Calculations on Sn at the As position in NiAs2O4 (P42/mbc, #135) (1 in every 8 substituted) with PBE+U (remark: doubtful: the moment doesn't fit the electron count, so bands are partly filled on this k-mesh) yield a total spin moment per cell of 7.764 μ_B and a maximum local spin moment of 1.738 μ_B.
With GGA-PBE, we obtain for the neutral N self-interstitial in c-hafnium(IV) nitride (28-atom simulation cell) a total spin moment per cell of 0.999 μ_B and a maximum local spin moment of 0.245 μ_B.
With HSEsol, we obtain for a neutral H monovacancy in Mn2NH (R-3m, #166) (28-atom simulation cell) a total spin moment per cell of 43.68 μ_B and a maximum local spin moment of 2.948 μ_B.
With r²SCAN, we obtain for a neutral P monovacancy (site 2 of 2) in In2Ga2P3As (Cmm2, #35) (32-atom simulation cell) a total spin moment per cell of 0.999 μ_B and a maximum local spin moment of 0.068 μ_B.
Calculations on Au substituting for Zn (site 2 of 3) in Cd2Hg3Zn3S8 (P3m1) (11.1% Au) with GGA-PBE (remark: doubtful: the moment doesn't fit the electron count, so bands are partly filled on this k-mesh) yield a total spin moment per cell of 0.663 μ_B and a maximum local spin moment of 0.151 μ_B.
With GGA-PBE, we obtain for a neutral Ge monovacancy (site 3 of 6) in Ge3Si (P3m1, #156) (32-atom simulation cell) (remark: doubtful: the moment doesn't fit the electron count, so bands are partly filled on this k-mesh) a total spin moment per cell of 0.555 μ_B and a maximum local spin moment of 0.032 μ_B.
Calculations on a neutral Na monovacancy in sodium bifluoride (I4/mcm, #140) (32-atom simulation cell) with GGA-PBE yield a total spin moment per cell of 1 μ_B and a maximum local spin moment of 0.071 μ_B.
Calculations on Sn at the Sb position in K2Sb2Al2O7 (P-3m1, #164) (1 in every 4 substituted) with GGA-PBE yield a total spin moment per cell of 1 μ_B and a maximum local spin moment of 0.111 μ_B.